First-principles data

Formula; Symmetry; Functional; net spin moment [Bohr magnetons per atom]
Ca₃Co₃N₅; P1̄, triclinic; r²SCAN; 0.00
TiVS3; P21/m; r²SCAN; 0.00